Computed values

We ran DFT (PBE) on a neutral Zr vacancy in ZrTi2N3 (P-3m1) (24-atom cell, from the pure elements) and found that its defect formation energy is 2.6 eV.
We ran DFT (PBE) on a neutral W antisite on the Nb site (WNb) in a sheet of NbWS₄ (36-atom cell) and found that its work function φ is 5.9 eV.
We ran PET-OMat-S (machine-learned potential) on ordered GaSb₀.₂₅As₀.₇₅ (P4̄3m, No. 215) and found that its formation enthalpy is -0.3 eV atom⁻¹.
When TiMoC (I4̄m2, No. 119) is calculated with DFT (PBEsol), the density of states within about 0.4 eV of the Fermi energy is 0.609 states/eV per atom.
We ran DFT (PBE) on Zn5SSe2Te2 (Cm) and found that its length of lattice vector a is 13.72 angstrom, its unit-cell edge length b is 4.150 angstrom, its c lattice constant is 10.15 angstrom, its density is 5.110 g cm⁻³, its mean nearest-neighbor separation is 2.475 angstrom and its conventional-cell β is 119.7 degrees.
We ran DFT (PBEsol) on MgGaN (P4/nmm) and found that its bulk elastic modulus is 112 GPa.
When CaPd₂Ge₂ (I4/mmm, No. 139) is calculated with r2SCAN meta-GGA, the density of states within about 0.4 eV of the Fermi energy is 0.497 states/eV per atom.
We ran DFT-LDA on Ta2MoC3 (C2/m) and found that its mean atomic volume is 11 Å³/atom.
We ran MACE-MPA-0+D3(BJ) (machine-learned potential) on Hf₂TiSnO₈ (P2, No. 3) and found that its bulk elastic modulus is 170 GPa.
We ran HSEsol on a sheet of In2SeS (remark: doubtful) and found that its ionization potential is 6.5 eV.
When a sheet of Ti2S3Se (Cm) (1 layer) is calculated with PBE+D3(BJ), the cleavage energy is 0.5 J/m^2.
When ZrTiGe₂Si₂ (P2, No. 3) is calculated with DFT (PBEsol), the density of states within about 0.4 eV of the Fermi energy is 0.376 states/eV per atom.
We ran r2SCAN+D3(BJ) on Hg₂Zn₂Se₂TeS (R3m, No. 160) and found that its elastic constant C44 is 16.61 GPa, its highest zone-center phonon frequency of the computed cell is 276.9 cm^-1, its Poisson's ratio ν_H in the Hill approximation is 0.350, its longitudinal sound speed in the polycrystalline material is 3.474 km s⁻¹, its S-wave velocity of the polycrystalline material is 1.669 km s⁻¹ and its Debye temperature Θ_D from the average sound velocity is 188.1 K.
We ran RPBE on tantalum disulfide (TaS₂) (R3̄m, No. 166) and found that its theoretical band-gap energy is 0.0 eV.
We ran PBE+D3(BJ) on a P-on-As substitution (PAs) in B3 aluminum arsenide (1 in 16) (remark: doubtful: it includes the strain energy of another functional's geometry) and found that its ΔE_sub is -0.3 eV.
When a Sb-on-Ge substitution (SbGe) in GeSi₄C (P3m1, No. 156) (1 in 4) is calculated with DFT-LDA, the ΔE_sub is 0.8 eV.
When the (112̄0) facet of B₃As₂Sb (P3m1, No. 156) (3.5 Å film) is calculated with HSEsol, the theoretical band-gap energy is 1.9 eV.
When MoFePt2 (P4/mmm) is calculated with DFT (PBE), the net magnetic moment μ is 0.8 μB per atom.
When InAl₂Sb₃ (P3m1, No. 156) is calculated with HSE06@PBE, the theoretical direct gap E_g,dir is 1.075 eV.
We ran PBE+D3(BJ) on Sb substituting for Se (site 2 of 3) in TiSSe (P3m1) (16.7% Sb) and found that its density of states within about 0.4 eV of the Fermi energy is 0.334 states/eV per atom.
When SnGeSi14 (Amm2) is calculated with GFN1-xTB (tight binding), the Hill-averaged shear modulus G_H is 43.19 GPa, the Young's modulus (Voigt–Reuss–Hill average) is 110.2 GPa, the highest zone-center phonon frequency of the computed cell is 464.9 cm^-1 and the mixing energy relative to GeSi₇ and SnSi₇ in the Pmm2 structure is -15.76 meV/atom.
We ran DFT (PBEsol) on the (010) facet of In₃Ga₂P₄As (Imm2, No. 44) (6.1 Å film) and found that its mean nearest-neighbor separation is 2.454 angstrom, its vertical distance between the film's topmost and bottommost nuclei is 4.620 angstrom and its minimum interatomic distance is 2.358 angstrom.
We ran DFT (PBEsol) on a neutral Ta vacancy (VTa) in TaNbO₅ (Pmc2₁, No. 26) (28-atom cell, from the pure elements) and found that its defect formation energy is 18.6 eV.
We ran MS2 on the (112̄0) facet of TiSiC₂ (P3m1, No. 156) (9.7 Å film) (remark: doubtful: it includes the strain energy of another functional's geometry) and found that its surface formation energy is 2.0 J/m^2.
We ran DFT (PBE) on the (112̄0) facet of SrMg₂N₂ (P3̄m1, No. 164) (7.3 Å film) and found that its surface formation energy is 1.3 J/m^2.
When a sheet of GeSSe (P3m1) (3 layers) is calculated with r2SCAN+D3(BJ) (remark: doubtful), the conduction band minimum below the vacuum level is 5.7 eV.
We ran DFT (PBE) on a neutral B vacancy (VB) in boron arsenide (BAs) (I4̄m2, No. 119) (under -0.8% of biaxial strain in the (001) plane, 32-atom cell) and found that its average outward breathing displacement of the defect's nearest neighbours is -0.026 angstrom and its maximum host-atom displacement is 0.042 angstrom.
We ran r2SCAN meta-GGA on the (100) facet of hafnium germanate (HfGeO₄) (Cmmm, No. 65) (9.9 Å film) and found that its surface formation energy is 1.2 J/m^2.
We ran DFT (PBEsol) on Pt2Co5Ni (Immm) and found that its theoretical band-gap energy is 0.0 eV.
When a two-dimensional crystal of 1T-titanium diselenide (1 layer) is calculated with PET-OMAD-S (machine-learned potential) (remark: doubtful: it includes the strain energy of another functional's geometry), the formation enthalpy is -1.1 eV atom⁻¹.
When the (010) facet of IrCuGe₂ (Pnnm, No. 58) (13.1 Å film) is calculated with optB88-vdW, the work function φ is 4.7 eV.
We ran vdW-DF-cx on a two-dimensional crystal of 1T-tin diselenide (1 layer) and found that its ionization potential is 6.0 eV.